Computed values

[r2SCAN] MgCrTeO6 (space group P-31c): magnetisation = 0.25 T, spin polarisation at Fermi level = 100 %
[r2SCAN] V2MnRh3 (space group Cmmm): interband ε2 (3 eV) = 27, interband ε2 (5 eV) = 8.0
[r2SCAN] Ba2CuAu3Ge4 (space group P-4m2): mean Bader charge (Ba) = 1.30 e, mean Bader charge (Cu) = -0.06 e, mean Bader charge (Au) = -0.85 e, mean Bader charge (Ge) = 0.00 e
[r2SCAN] full-Heusler LuPd2Sn: plasma frequency = 4.96 eV, rms Fermi velocity = 6.62 ×10⁵ m/s, resistivity times mean free path = 13.8 ×10⁻¹⁶ Ω m²
[HSE06] TcSeS (space group F-43m): theoretical band gap = 0.62 eV
[r2SCAN+rVV10 shifted to the HSE06 gap] K3Ce2InS6 (space group C2/m): theoretical onset above band gap = 0.03 eV, onset of direct absorption at 10 per μm = 4.92 eV, direct absorption at 589 nm = 0.00 per μm, efficiency of an ideal solar cell 0.5 μm thick by direct absorption = 5.2 %
[r2SCAN] BaGeO3 (space group C2/c): distance to the next valence band = 0.02 eV
[r2SCAN+U+rVV10] monoclinic MnSO3·3H2O: electrons per atom (filled shells, O 2p) = 5.0, band centre from the valence band top (filled shells, O 2p) = -4.56 eV